Calculated properties

crystal, space group, case, method, lowest optical phonon at the zone centre (negative if imaginary) [cm⁻¹]
Heusler Co2FeGe, Fm-3m, under uniaxial strain of +2.4% in the [110] direction, DFT-r2SCAN, 197.3